Simulation summary

r²SCAN+rVV10 run on ordered MgSe0.5S0.5 (space group No. 166) finished: magnetization M = 0.00 μB/atom
r²SCAN run on YNbO4 (space group P2/c) finished: magnetization M = 0.00 μB/atom
r²SCAN run on Li6NpO6 (space group No. 166) (remark: the magnetic order is undecided) finished: magnetization M = 0.00 μB/atom
r²SCAN+U run on MnO (space group Pmmn) finished: highest magnetic moment on any atom = 3.97 μ_B, μ0M = 0.00 T, energy gain of the FM state over the most stable alternative spin configuration = -148 meV per magnetic atom [lab value: MnO (rock-salt, Fm-3m): ordered moment = 4.7 μB (for Mn)]
r²SCAN run on Ba3MnGe (space group No. 129) finished: ρ_calc = 3.99 g/cm³, cohesive energy per atom = 2.94 eV atom⁻¹, electronic density of states at the Fermi level N(EF) = 0.691 per eV per atom
PBE run on NbO2 (space group No. 14) finished: elastic shear modulus = 97.9 GPa, Young's modulus E = 257 GPa [lab value: NbO2 (tetragonal, I41/a): shear modulus = 97.7 GPa (298 K, Hill average from single-crystal constants, ultrasonic pulse)]
r²SCAN run on HoGa3 (space group No. 166) (remark: 4f moments left out) finished: magnetization M = 0.00 μB/atom
r²SCAN run on vacancy-ordered double perovskite Cs2PdI6 finished: magnetization M = 0.00 μB/atom
r²SCAN run on Rb2SeF6 (space group No. 225) finished: volume = 17.9 A^3/atom
r²SCAN run on Rb2MgHfO4 (space group P2/c) finished: volume = 14.6 A^3/atom
r²SCAN run on Heusler Cu2HfAl (space group No. 225) finished: ΔEf = -0.36 eV atom⁻¹
r²SCAN run on NbBe3 (space group No. 166) finished: bulk modulus B0 = 158 GPa